Computed values

According to LAK on r2SCAN geometries, an H atom (of a hydroxyl; nearest O at 0.966 and 2.10 Å; its O has Ga at 1.91 Å (which has 3 O), Zn at 1.98 Å (4 O)) at interstitial H (charge -1; as a hydroxyl; nearest metals Zn at 2.3 Å, Ga at 2.5 Å, Ga at 3.1 Å, Zn at 3.4 Å and Ga at 3.4 Å) in a-Ga-Zn-O (cation ratio Ga:Zn = 2:1) (remark: such values missed their lab check, which had only other elements; a learned potential made the glass; metals trap two of the electrons) has a NQCC C_Q for ²H of 0.299 MHz and an EFG asymmetry parameter η of 0.07.

At the HSE06 level, missing O atom near the interface of amorphous HfO2 with amorphous Al2O3 (distance to interface 1 = 0.1 Å, in a-Al2O3, nearest neighbors 1 × Al, 2 × Hf) (remark: one site in one model) shows a total spin magnetisation in charge state -2 of 0.00 Bohr magnetons and a min. Al-Hf distance across vacancy (charge state -2) of 2.92 Å.

According to HSE06 ΔSCF on r2SCAN+rVV10 geometries, a Si atom (in CH5OSi; bonded to H, O and C, and to O of the surface) of the adsorbed product of the step O-SiHMe(OEt)* + H2O → O-SiHMe(OH)* + EtOH (earlier: SiHMe(OEt)2 binds at O-H and loses OEt as EtOH) on SiO2 (amorphous, 4.1 surface OH per nm²) (surface coverage 0.69 nm⁻²) (remark: not checked against measurements; one small patch, and a learned potential made the glass; the surface is metastable, as it has a lower form; the product may have lower forms) has a core-level Si 2p3/2 binding-energy shift (relative to Si bonded to H, 2 O and C in gaseous SiHMe(OEt)2) of 0.72 eV.

At the HSE06 ΔSCF on r2SCAN+rVV10 geometries level, a C atom (in C4H12NSi; bonded to 2 H, N and C; one of 2 alike) of the adsorbed product of the step O-H* + SiH2(NEt2)2 → O-SiH2(NEt2)* + HNEt2 on chlorinated α-Al2O3(0001), with 5.1 terminal Cl and 5.1 bridging OH per nm² (coverage 0.73 per nm²) (remark: not checked against measurements; the product may have lower forms) shows a C 1s core-electron binding-energy shift referenced to the C with 2 H, N and C neighbours in gas-phase bis(diethylamino)silane of 0.62 eV.

According to r2SCAN, a rhodium dopant on a carbon site (Rh_C) in Si2CN4 (Aea2, #41) has a distance between Rh and its nearest neighbor N in the +1 charge state of 1.68 Å, a Δr(Rh) from the lattice site, q = +1 of 0.86 Å, a distance between Rh and its nearest neighbor N in the -2 charge state of 1.78 Å, a Δr(Rh) from the lattice site, q = -2 of 1.24 Å, a distance between Rh and its nearest neighbor N in the -3 charge state of 1.84 Å and a Δr(Rh) from the lattice site, q = -3 of 1.26 Å.

According to RPBE at r2SCAN's lattice, Si on Ga's site next to a vacancy of Ga in wurtzite GaN (P63mc) (charge 0, C1 symmetry) (remark: the ground state's spin is unsure) has a minimum Si-N bond distance at the defect site of 1.701 Å.

At the rev-vdW-DF2 level, an ordered monolayer of the carboxylic acid C3H6O2 (R-COOH → RCOO* + H*, R = ethyl, H* on a surface anion) on clean rutile SnO2(110) (areal density 4.66 nm⁻², 2-molecule supercell) (remark: not checked against measurements; sensitive to the slab's thickness; not every molecule is bonded to the surface; protons moved, so the layer isn't quite the equation's product) shows a reaction energy per molecule relative to the uncoated surface and gas-phase molecules (negative = favorable) of -1.93 eV and a grafting energy per unit area from the vapour onto the ungrafted surface (negative = favourable) of -9.0 eV/nm².

At the r2SCAN level, Si3Ge (P-4m2) with Pb on 12.5% of the Ge sites (1.5×10²¹ cm⁻³) (ordered alloy, periodic array of neutral dopants, at the undoped r2SCAN lattice, no spin-orbit coupling) (remark: the same calculation in HSE06 missed its lab check) shows a computed dopant-induced band-gap change ΔE_g between host-derived band edges of -0.205 eV.